crystal & symmetry & theory & remark & result \\
\hline
Cu3VTe3S & R3m & r2SCAN with spin–orbit coupling & The undoped crystal's own electrons and holes change the coefficient by 10 μV/K or more up to 10¹⁸ per cm³ at 600 K and up to 10¹⁹ at 900 K, and the second set's often at heavier doping and lower temperature too. Those values hang on the gap, and on giving electrons and holes the same relaxation time. r2SCAN usually makes a gap too narrow. HSE06 gives these bands a gap of 0.99 eV & relaxation-time-normalized electrical conductivity of the undoped crystal parallel to the a axis at 300 K 7.8e-05 ×10¹⁸ per Ω m s; relaxation-time-normalized electrical conductivity of the undoped crystal parallel to the a axis at 600 K 0.049 ×10¹⁸ per Ω m s; relaxation-time-normalized electrical conductivity of the undoped crystal parallel to the a axis at 900 K 0.50 ×10¹⁸ per Ω m s; undoped electrical conductivity over relaxation time along the c axis at 300 K 5.2e-05 ×10¹⁸ per Ω m s; undoped electrical conductivity over relaxation time along the c axis at 600 K 0.032 ×10¹⁸ per Ω m s; undoped electrical conductivity over relaxation time along the c axis at 900 K 0.36 ×10¹⁸ per Ω m s \\
Ga2AlAsTe3 & Cm & HSE06 with spin–orbit coupling & - & undoped conductivity σ divided by scattering time τ at 600 K 0.0040 ×10¹⁸ per Ω m s; undoped conductivity σ divided by scattering time τ at 900 K 0.093 ×10¹⁸ per Ω m s \\
1T-HfS2 & P-3m1 & HSE06 with spin–orbit coupling & - & relaxation-time-normalized electrical conductivity of the undoped crystal parallel to the a axis at 900 K 0.00025 ×10¹⁸ per Ω m s; undoped electrical conductivity over relaxation time along the c axis at 900 K 0.00020 ×10¹⁸ per Ω m s \\
Ag2Sc2ZrS6 & P-31m & HSE06 with spin–orbit coupling & - & relaxation-time-normalized electrical conductivity of the undoped crystal parallel to the a axis at 900 K 0.00044 ×10¹⁸ per Ω m s; undoped electrical conductivity over relaxation time along the c axis at 900 K 0.00048 ×10¹⁸ per Ω m s \\
In3GeO6 & #36 & r2SCAN with spin–orbit coupling & The undoped crystal's own electrons and holes change the coefficient by 10 μV/K or more up to 10²¹ per cm³ at 300 K, up to 10²¹ at 600 K and up to 10²¹ at 900 K, and the second set's often at heavier doping and lower temperature too. Those values, of which some even have their sign reversed, hang on the overlap, and on giving electrons and holes the same relaxation time. r2SCAN can close a real gap. HSE06 gives these bands no gap & undoped conductivity σ divided by scattering time τ at 300 K 190 ×10¹⁸ per Ω m s; undoped conductivity σ divided by scattering time τ at 600 K 190 ×10¹⁸ per Ω m s; undoped conductivity σ divided by scattering time τ at 900 K 190 ×10¹⁸ per Ω m s \\
CuScTiS4 & #74 & r2SCAN with spin–orbit coupling & The undoped crystal's own electrons and holes change the coefficient by 10 μV/K or more up to 10²⁰ per cm³ at 300 K, up to 10²⁰ at 600 K and up to 10²⁰ at 900 K, and the second set's often at heavier doping and lower temperature too. Those values hang on the overlap, and on giving electrons and holes the same relaxation time. r2SCAN can close a real gap. HSE06 gives these bands a gap of 0.34 eV & undoped conductivity σ divided by scattering time τ at 300 K 3.3 ×10¹⁸ per Ω m s; undoped conductivity σ divided by scattering time τ at 600 K 6.1 ×10¹⁸ per Ω m s; undoped conductivity σ divided by scattering time τ at 900 K 11 ×10¹⁸ per Ω m s \\
Ag3CrO4F & #215 & r2SCAN with spin–orbit coupling & The undoped crystal's own electrons and holes change the coefficient by 10 μV/K or more up to 10¹⁸ per cm³ at 900 K, and the second set's often at heavier doping and lower temperature too. Those values hang on the gap, and on giving electrons and holes the same relaxation time. r2SCAN usually makes a gap too narrow. HSE06 gives these bands a gap of 2.45 eV & undoped conductivity σ divided by scattering time τ at 900 K 0.0023 ×10¹⁸ per Ω m s \\
Ga2GeSe & I-42d & r2SCAN with spin–orbit coupling & The undoped crystal's own electrons and holes change the coefficient by 10 μV/K or more up to 10¹⁸ per cm³ at 900 K, and the second set's often at heavier doping and lower temperature too. Those values hang on the gap, and on giving electrons and holes the same relaxation time. r2SCAN usually makes a gap too narrow. HSE06 gives these bands a gap of 1.14 eV & relaxation-time-normalized electrical conductivity of the undoped crystal parallel to the a axis at 600 K 0.0030 ×10¹⁸ per Ω m s; relaxation-time-normalized electrical conductivity of the undoped crystal parallel to the a axis at 900 K 0.063 ×10¹⁸ per Ω m s; undoped electrical conductivity over relaxation time along the c axis at 600 K 0.0029 ×10¹⁸ per Ω m s; undoped electrical conductivity over relaxation time along the c axis at 900 K 0.063 ×10¹⁸ per Ω m s \\
Ag2HgGeTe2S2 & Fmm2 & r2SCAN with spin–orbit coupling & The undoped crystal's own electrons and holes change the coefficient by 10 μV/K or more up to 10¹⁹ per cm³ at 300 K, up to 10²⁰ at 600 K and up to 10²⁰ at 900 K, and the second set's often at heavier doping and lower temperature too. Those values, of which some even have their sign reversed, hang on the overlap, and on giving electrons and holes the same relaxation time. r2SCAN can close a real gap. HSE06 gives these bands a gap of 0.43 eV & undoped electrical conductivity over relaxation time along the c axis at 300 K 0.51 ×10¹⁸ per Ω m s; undoped electrical conductivity over relaxation time along the c axis at 600 K 1.5 ×10¹⁸ per Ω m s; undoped electrical conductivity over relaxation time along the c axis at 900 K 2.9 ×10¹⁸ per Ω m s \\
Mg3HgO4 & #65 & r2SCAN with spin–orbit coupling & The undoped crystal's own electrons and holes change the coefficient by 10 μV/K or more up to 10¹⁸ per cm³ at 900 K, and the second set's often at heavier doping and lower temperature too. Those values hang on the gap, and on giving electrons and holes the same relaxation time. r2SCAN usually makes a gap too narrow. HSE06 gives these bands a gap of 2.09 eV & relaxation-time-normalized electrical conductivity of the undoped crystal parallel to the a axis at 900 K 0.0076 ×10¹⁸ per Ω m s; undoped conductivity σ along lattice vector b divided by scattering time τ at 900 K 0.0049 ×10¹⁸ per Ω m s; undoped electrical conductivity over relaxation time along the c axis at 900 K 0.0050 ×10¹⁸ per Ω m s \\
lautite (CuAsS) & Pnma & r2SCAN with spin–orbit coupling & The undoped crystal's own electrons and holes change the coefficient by 10 μV/K or more up to 10¹⁹ per cm³ at 300 K, up to 10²⁰ at 600 K and up to 10²⁰ at 900 K, and the second set's often at heavier doping and lower temperature too. Those values, of which some even have their sign reversed, hang on the overlap, and on giving electrons and holes the same relaxation time. r2SCAN can close a real gap. HSE06 gives these bands a gap of 0.57 eV & relaxation-time-normalized electrical conductivity of the undoped crystal parallel to the a axis at 300 K 0.59 ×10¹⁸ per Ω m s; relaxation-time-normalized electrical conductivity of the undoped crystal parallel to the a axis at 600 K 1.8 ×10¹⁸ per Ω m s; relaxation-time-normalized electrical conductivity of the undoped crystal parallel to the a axis at 900 K 3.7 ×10¹⁸ per Ω m s; undoped conductivity σ along lattice vector b divided by scattering time τ at 300 K 3.0 ×10¹⁸ per Ω m s; undoped conductivity σ along lattice vector b divided by scattering time τ at 600 K 8.8 ×10¹⁸ per Ω m s; undoped conductivity σ along lattice vector b divided by scattering time τ at 900 K 18 ×10¹⁸ per Ω m s \\
Bi3InTe6 & #160 & HSE06 with spin–orbit coupling & - & undoped conductivity σ divided by scattering time τ at 300 K 0.73 ×10¹⁸ per Ω m s; undoped conductivity σ divided by scattering time τ at 600 K 1.9 ×10¹⁸ per Ω m s; undoped conductivity σ divided by scattering time τ at 900 K 3.3 ×10¹⁸ per Ω m s \\